HSEsol run on strontium selenate (001) surface [No. 63], 11.3 Å film finished: ionization potential (IP) = 8.51 eV
HSE06 run on Mg2NF [I41/amd], (110) surface, 7.4 Å film finished: ionization potential (IP) = 4.76 eV
HSE06 run on Li2PtH6 [Fm-3m], (111) surface, 7.6 Å film finished: ionization potential (IP) = 6.86 eV
r²SCAN run on Sc₃NO₃ (010) surface [No. 11], 6.3 Å film finished: ionization potential (IP) = 5.00 eV
PBEsol run on SiC, sheet finished: ionization potential (IP) = 5.11 eV
HSE06 run on IrNaRb₂Cl₆ (112̄0) surface [No. 164], 10.5 Å film finished: ionization potential (IP) = 6.33 eV
HSE06 run on BeCs₂O₂ (010) surface [No. 12], 5.9 Å film finished: ionization potential (IP) = 3.55 eV
HSE06 run on CdZnO2 [Pna21], (100) surface, 11.8 Å film finished: ionization potential (IP) = 6.27 eV
BEEF-vdW run on MgZn2O3 [Cc], (010) surface, 14.5 Å film finished: ionization potential (IP) = 5.85 eV
r²SCAN run on barium manganese tetrafluoride (010) surface [No. 36], 22.6 Å film (remark: not the ground state) finished: ionization potential (IP) = 4.37 eV
HSE06 run on CdCu₂GeS₃Te (010) surface [No. 8], 11.9 Å film finished: ionization potential (IP) = 6.15 eV
r2SCAN+rVV10 run on BaMgS2 [Pnma], (001) surface, 13.8 Å film (remark: doubtful: the cell's symmetry or starting geometry may have kept it from a lower structure) finished: ionization potential (IP) = 5.83 eV
r²SCAN run on bismuth selenide bromide, neutral bismuth-site vacancy in a sheet, 36-atom cell (remark: doubtful) finished: ionization potential (IP) = 6.85 eV
HSE06 run on gadolinium digermanate (110) surface [No. 12], 5.5 Å film finished: ionization potential (IP) = 7.50 eV
LDA run on SiSn [Pmna], (100) surface, 8.3 Å film, hydrogen-capped finished: ionization potential (IP) = 4.61 eV
HSEsol run on GaIn₄P₄As (100) surface [No. 44], 6.2 Å film finished: ionization potential (IP) = 5.46 eV